{"compound": "barium hexafluorostannate", "space_group": "Fm-3m, #225", "method": "HSE06", "calculated Eg [eV]": 8.17}